pristine (001) facet of m-HfO2, surface Hf atom (bonded to 6 O; 0.8 Å below the adsorbate-free surface's top heavy atom) beside intact adsorbed C2H4, coverage 0.95 per nm² by HSE06 ΔSCF on r2SCAN+rVV10 geometries (remark: its lab check passed, but had no case like this; the surface is metastable, as it has a lower form; its calibration, in a metal, may not carry over; a bond of the surface opens; less sure for a transition metal in a compound) -> core-level Hf 4f7/2 binding energy (from the vacuum level of the adsorbate-free surface, calibrated to one measured line) 22.17 eV